With the RPA on the bulk modulus (on r²SCAN's orbitals), we obtain for ZrGe2 [Cmcm] a random phase approximation (RPA) bulk modulus B of 120.1 GPa.